DFT-LDA gives a neutral missing gallium atom (site 2 of 3) in Ga3BN2As2 (Cm) (relative to the pure elements, supercell of 32 atoms) (remark: doubtful: it includes the strain energy of another functional's geometry) a defect formation energy of 2.58 eV.
r²SCAN predicts that Rb3Na2AuSb2 (R-3m) has a mean electron mass of 0.20 m_e.
vdW-DF-cx gives the (100) surface plane of CaZn2GaAl (Imm2) (thickness t = 8.1 Å) a work function of 3.52 eV.
GGA-PBEsol gives the (100) surface of FePtNi2 (I4/mmm) (7.3 Å film) a mean distance to the nearest neighbour of 2.479 Å, a distance between the film's outermost nuclei of 5.473 Å and a shortest distance between two atoms of 2.440 Å.
r²SCAN predicts that the (11-20) surface of BaNiSn2 (R-3m) (4.3 Å film) has a surface energy of 0.72 J/m2.
HSE06+D3 gives a sheet of Cu2TeCl6 (R-3) (1 layer) a calculated band gap of 2.88 eV.
MACE-MPA-0 (machine-learned potential) gives mercury at the copper position in LuCu2O4 (I41/a) (site fraction 1/8) a substitution energy of 1.49 eV.
r²SCAN gives Ta4NbTe4 (I4/m) (remark: doubtful: it relaxed to a cell whose proportions differ from the given one's by over 8%) a volume of 23.7 Å³/atom.
DFT-LDA gives indium at the germanium position in Li2BaCd2Ge2 (R-3m) (site fraction 1/8) (remark: doubtful: it includes the strain energy of another functional's geometry) a substitution energy of 0.67 eV.
PET-OMat-S (machine-learned potential) predicts that Cr substituting for In in wurtzite InAs (P63mc) (1 in 18) has a substitution energy of 1.39 eV.
r²SCAN gives a (100) surface slab of ScZr2Co (roughly 9 angstroms thick, using the ordered phase's crystallographic axes, outermost cobalt atoms replaced by nickel) a work function of 3.48 eV.
rev-vdW-DF2 gives Cl substituting for Te in Pb2SnSe2Te (P-3m1) (1 in 4) (remark: doubtful: it includes the strain energy of another functional's geometry) a substitution energy of -0.81 eV.